Within PET-OMat-S+D3(BJ) (machine-learned potential), MgCdTi2N4 (Pc, #7) (remark: doubtful: the cell and its end members may not have kept one structure) is found to have an energy of mixing ΔE_mix (reference states: CdTiN2 and MgTiN2, both in space group Pna21) of 28.61 meV atom⁻¹. Mg3CdTi4N8 (P1, #1) was studied in optB88-vdW (remark: doubtful: it includes the strain energy of another functional's geometry), where its energy of mixing ΔE_mix (reference states: CdTiN2 and MgTiN2, both in space group Pna21) equals 24.47 meV atom⁻¹.